crystal & symmetry & theory & volume [Å³ per atom] \\
\hline
tetragonal lithium cadmium aluminum telluride LiCd2AlTe4 & I-42m & HSE06 hybrid DFT & 33 \\
RhAg7 & Fm-3m & HISS & 17 \\